Computed values

crystal & space group & theory & nearest neighbours (Ag–Ag) [Å] & nearest neighbours (Y–Ag) [Å] \\
\hline
Ag5Y3 & P-62m, No. 189 & r²SCAN & 2.92 & 3.00 \\